DFT results

We ran PBEsol on Ga3S4 in C2/m and found that its Θ_D (elastic) is 318.5 K.

We ran PBEsol on Cu2CdGeS3Se in Cm and found that its Θ_D (elastic) is 290.2 K.

We ran PBEsol on LaInHgTe3 in Cmcm and found that its Θ_D (elastic) is 110.4 K.

We ran rVV10 on PbFBr in Cmcm (started as Cmcm) and found that its Θ_D (elastic) is 136.2 K.

When AgCu8 in R-3 is calculated with EAM (force field), the Θ_D (elastic) is 220.1 K.

When ordered K0.5Rb2.5AgBr2 in C2/m is calculated with HSE06, the Θ_D (elastic) is 123.7 K.

When MoPtAu in Cmmm is calculated with HISS, the Θ_D (elastic) is 305.5 K.

We ran r²SCAN on CdZr3Se in Cmcm and found that its Θ_D (elastic) is 282.1 K.

As measured, Cu (fcc, Fm-3m) has a Debye temperature of 343 K. When hcp Cu in P63/mmc is calculated with EAM (force field), the Θ_D (elastic) is 329.1 K.

Measurements on As2O3 (phase not stated) find a Debye temperature of 140 K (calorimetric, Debye fit near T = 0.3 theta). When arsenious oxide (As2O3) in P-421c is calculated with r²SCAN, the Θ_D (elastic) is 215.1 K.

When Ac2SH4 in R-3m is calculated with r²SCAN, the Θ_D (elastic) is 316.2 K.

We ran HSE12s on SrScS2 in R-3m (on the lattice of CaScS2) and found that its Θ_D (elastic) is 477.3 K.

We ran HSE06 on Pb4CdS2Se3 in R-3m (with the lattice vectors of Pb4MgS2Se3) and found that its Θ_D (elastic) is 203.1 K.

When HgAt2 in I-42d is calculated with HSE06, the Θ_D (elastic) is 60.82 K.

Experimentally, Cu2Se (α, Fm-3m) has a Debye temperature of 235 K. When dicopper selenide (Cu2Se) in Cmcm is calculated with PBEsol, the Θ_D (elastic) is 233.6 K.

We ran r²SCAN on Cd2NiC10N4O8H14Cl4 in P-1 and found that its Θ_D (elastic) is 275.1 K.

When BaSrCo2Rh4In8 in P2/m is calculated with PBEsol, the Θ_D (elastic) is 258.8 K.

We ran PBEsol on PbCoF4 in C2/m and found that its Θ_D (elastic) is 237.7 K.

When La2Se2HF in P-6m2 is calculated with LDA, the Θ_D (elastic) is 350.8 K.

When ordered Ge0.5Si0.5O2 in Cmmm is calculated with HSE06, the Θ_D (elastic) is 949.2 K.

When B2Al3As4Sb in Imm2 is calculated with PET-OMat-S (machine-learned potential), the Θ_D (elastic) is 396.6 K.

We ran PET-MAD-S 1.6 (machine-learned potential) on Ga6AsSb5 in C222 and found that its Θ_D (elastic) is 260.7 K.

We ran MACE-MPA-0 (machine-learned potential) on Ir2PtNi in Pmm2 and found that its Θ_D (elastic) is 352.5 K.

We ran PBEsol on K5AgO2Te in P4/mmm and found that its Θ_D (elastic) is 212.2 K.

We ran r²SCAN on NiCu2 in Cmcm and found that its Θ_D (elastic) is 400.9 K.

When InAl2P3 in Imm2 (with the lattice vectors of InAl2As3) is calculated with PBEsol, the Θ_D (elastic) is 408.8 K.

When LaCsSeTe in R3m is calculated with r²SCAN, the Θ_D (elastic) is 176.9 K.

When Mg2Al in Pnma is calculated with EAM (force field) (remark: doubtful: it relaxed to a cell whose proportions differ from the given one's by over 8%), the Θ_D (elastic) is 396.9 K.

When La6As2P3Te in C2/m is calculated with r²SCAN, the Θ_D (elastic) is 295.3 K.

When SrLa2SnO6 in R-3 is calculated with r²SCAN, the Θ_D (elastic) is 378.8 K.

We ran GAM on Ag2ZnSiSSe3 in Cm and found that its Θ_D (elastic) is 215.1 K.

We ran PBEsol on PtPd2Al in P4/mmm (with the lattice vectors of PtPd2In) and found that its Θ_D (elastic) is 278.9 K.